{"compound": "K2PdS2", "space_group": "Cmc2_1, no. 36", "method": "DD-RSH-CAM", "calculated direct band gap [eV]": 3.624}
{"compound": "β-SrGeP2O8", "system": "under uniaxial strain of +1% in the [010] direction, other dimensions fixed", "method": "mBEEF", "calculated energy band gap [eV]": 5.11}
{"compound": "Li2RaSiS4", "space_group": "I-42m, no. 121", "method": "DFT-r2SCAN", "frequency of the lowest Γ-point optical mode (negative values denote imaginary frequencies) [1/cm]": 81.74, "mean electronic dielectric constant ε∞": 4.185, "polarization-averaged long-wavelength refractive index": 2.046, "optical anisotropy Δn (ne − no)": 0.018}
{"compound": "BaNiPF", "space_group": "P4/nmm, no. 129", "system": "+1.6% (001) biaxial strain, out-of-plane dimension fixed", "method": "DFT-PBEsol", "density of states N(E) averaged over approximately EF ± 0.2 eV [states/eV per atom]": 0.407, "E_strain [meV/atom]": 4.985, "mean biaxial stress (tension positive) [GPa]": 2.479}
{"compound": "BaLaZn2Ge2", "space_group": "P-3m1, no. 164", "method": "DFT-PBEsol", "bulk modulus K [GPa]": 60}
{"compound": "Co2NiSi3P6", "space_group": "C2", "method": "MACE-MPA-0 (machine-learned potential)", "atomic volume [Å3/atom]": 16.5}
{"compound": "LaYO2H2", "space_group": "P-4m2, no. 115", "system": "superlattice with 1/1 periodicity", "method": "DFT-PBEsol", "calculated energy band gap [eV]": 2.93}
{"compound": "CsInS2", "space_group": "C2/c, no. 15", "method": "PET-MAD-S 1.6 (machine-learned potential)", "ΔEf [eV atom⁻¹]": -1.17}
{"compound": "Sn2GePb5", "space_group": "R3m, no. 160", "method": "rev-vdW-DF2", "atomic volume [Å3/atom]": 39.9}
{"compound": "Y2ScInO", "space_group": "P4/mmm, no. 123", "method": "SevenNet-l3i5 (machine-learned potential)", "elastic modulus C44 [GPa]": 45.32, "Hill-averaged Poisson ratio": 0.340, "longitudinal wave velocity of the polycrystalline aggregate [km s⁻¹]": 5.118, "polycrystalline transverse sound velocity [km s⁻¹]": 2.522, "θD^el [K]": 306.3}
{"compound": "CoSr2I6", "space_group": "C2/m, no. 12", "method": "PBEsol+SOC", "net spin moment [Bohr magnetons per atom]": 0.33}
{"compound": "Hf3O", "space_group": "R-3c, no. 167", "method": "DFT-HSE06", "calculated energy band gap [eV]": 0.00}